Y3Ni4Si4 in Immm by r2SCAN meta-GGA -> Bader volume averaged over Y sites 14.8 Å³, Bader volume averaged over Ni sites 16.2 Å³, Bader volume averaged over Si sites 18.1 Å³
ScRhIn in P-62m by r2SCAN meta-GGA -> Bader volume averaged over Sc sites 11.3 Å³, Bader volume averaged over Rh sites 23.6 Å³, Bader volume averaged over In sites 20.8 Å³